Calculated properties

Q: What does anisotropic Eliashberg theory in PBEsol give for Zr$_{2}$TiN$_{3}$ (space group P$\bar{3}$m1)?
A: The superconducting temperature by anisotropic Eliashberg theory is 8.5 K.

Q: What does a learned potential, on a structure that the potential relaxed and DFT didn't give for La$_{2}$InSn (space group Fm$\bar{3}$m)?
A: The volume by a learned potential, on a structure that it relaxed and DFT didn't is 29.67 Å³ per atom, the formation energy by a learned potential, on a structure that it relaxed and DFT didn't is -0.679 eV per atom and the energy above rivals by a learned potential, on a structure that it relaxed and DFT didn't is 107 meV per atom.

Task: estimate the r2SCAN result for Na8Ga26N25 (space group P3m1).
Answer: volume 13.8 Å³/atom

Q: What does r2SCAN give for ZnAu(CN)$_{3}$ (space group Ima2)?
A: The volume is 23.5 Å³/atom.